Compound  Space group  Case  Functional  Remark  Result
ZnMg3Ge2O8  R-3m  -  DFT-PBEsol  -  shear modulus (Hill average) 91.30 GPa; Young's modulus (Hill average) 232.7 GPa; highest zone-centre vibration of the computed cell 741.4 cm⁻¹; energy of mixing from Mg2GeO4 and Zn2GeO4 in the Fd-3m structure -4.029 meV/atom; Poisson's ratio (Hill average) 0.275; longitudinal speed of sound in a polycrystal 7.818 km/s
Cr4N  Cmmm  -  DFT-PBEsol  without LO-TO splitting  highest zone-center phonon frequency 660 cm⁻¹
BC8 Si  -  +1% biaxial strain in the (110) plane  SCC-DFTB (tight binding)  -  lowest optical phonon at the zone centre (negative if imaginary) 171.4 cm⁻¹
CrZnP2O7  P1  -  DFT-PBEsol  -  density 3.870 g/cm³; mean distance to the nearest neighbour 1.612 Å; lattice constant a 4.603 Å; lattice constant b 5.250 Å; lattice constant c 5.547 Å; mean distance from the Cr site to its 5 nearest neighbours 2.121 Å
TaNaF6  P4_2/mcm  -  DFT-PBEsol  -  elastic constant C44 -1.33 GPa
Sn4Sr  I4/mmm  -  DFT-PBEsol  -  lowest optical phonon at the zone centre (negative if imaginary) 27.12 cm⁻¹
Au2CuSn  Pm  -  MACE-MPA-0 (machine-learned potential)  -  lowest optical phonon at the zone centre (negative if imaginary) 39.45 cm⁻¹
TiSn2S3Se3  P3m1  on the lattice of ZrSn2S3Se3  r2SCAN+D3(BJ)  -  lowest optical phonon at the zone centre (negative if imaginary) 17.88 cm⁻¹